Simulation summary

* Ta diffusion along the coincidence interface of Ru(0001) with Ta-terminated WC-type TaN(0001), 16:13 lattice match, 13.9° rotation, strains of 2.2% and 2.2% in TaN: r2SCAN (remark: this method missed its lab check; an idealized interface; metastable, as the host can rebuild around the defect) migration barrier of the pair of substitutional Ta and a vacancy on Ru sites (along [2-1-10]) 2.54 eV, migration barrier of the pair of substitutional Ta and a vacancy on Ru sites (along [01-10]) 2.54 eV